First-principles data

DFT (r2SCAN) run on AmBiO₃ (space group C2/m) finished: electrons per atom (filled shells, Bi 6s) = 1.6, band centre from the valence band top (filled shells, Bi 6s) = -10.32 eV, electrons per atom (filled shells, Bi 6p) = 1.5, band centre from the valence band top (filled shells, Bi 6p) = -5.35 eV, electrons per atom (filled shells, Am 6d) = 1.1, band centre from the valence band top (filled shells, Am 6d) = -4.72 eV